Computed values

a free-standing (100) film of 6 cation layers cut from monoclinic (P21/c) ZrO2, with 1 × (O replaced by NH) on each face per 28 Å² cell by PBEsol on r²SCAN+rVV10 geometries (remark: not checked against measurements; sensitive to the arrangement of H) → absolute difference in E_vac between the top and bottom surfaces 0.00 eV